Calculated properties

At the HSE level, Sr2HfNiO6 (P4/mmm) (-2.25% biaxial strain in the (110) plane) shows a net spin moment of 0.00 μ_B/atom.

At the GGA-PBEsol level, perovskite KNiF3 (Pm-3m) (under biaxial strain of -0.75% in the (001) plane) shows a net spin moment of 0.00 μ_B/atom.

At the DFT-LDA level, Ti2Cu3 (I4/mmm) (+2.25% shear strain between [001] and [100]) shows a net spin moment of 0.00 μ_B/atom.

According to M06-SX, orthorhombic TiBrI2 (Ama2) (+1% uniaxial deformation along [010]) has a net spin moment of 0.25 μ_B/atom.

At the r²SCAN level, Mn3Pt4Ni4 (Immm) (-2.25% biaxial strain in the (001) plane, other dimensions held) (remark: not the ground state) shows a net spin moment of 1.33 μ_B/atom.

According to WC, LuVPO (Pmma) has a net spin moment of 0.00 μ_B/atom.

Experiment gives Co (P63/mmc) a saturation moment per atom of 1.7 μB (bulk). At the GGA-PBEsol level, hcp Co (P6_3/mmc) (up-down-up-down spin configuration) shows a net spin moment of 0.00 μ_B/atom.

According to r2SCAN+rVV10, Mn3Pt5 (P4/mmm) (remark: not the ground state) has a net spin moment of 1.70 μ_B/atom.

According to GGA-PBEsol, AlB2-type USi2 (under biaxial strain of +1% in the (10-10) plane) has a net spin moment of 0.52 μ_B/atom.

At the r2SCAN+D3(BJ) level, orthorhombic LuVBiO (Pmma) shows a net spin moment of 0.00 μ_B/atom.

At the HSE level, tetragonal HfZrTi2V2Ru2 (P-4m2) shows a net spin moment of 0.00 μ_B/atom.

At the MVS level, trigonal CoCu (P-3m1) shows a net spin moment of 0.90 μ_B/atom.

According to GGA-PBEsol, cubic Cr4InTe8 (F-43m) (moments aligned ↑↑↓↓) has a net spin moment of 0.00 μ_B/atom.

At the DFT-LDA level, ScCr5 (C2/m) (on the lattice of ScMo5) (remark: doubtful) shows a net spin moment of 0.20 μ_B/atom.

At the revPBE0 level, trigonal LaNiO6Br (P312) (magnetic moments in a 120° spiral) shows a net spin moment of 0.00 μ_B/atom.

According to GGA-PBEsol, CuAlF6 (R-3) has a net spin moment of 0.25 μ_B/atom.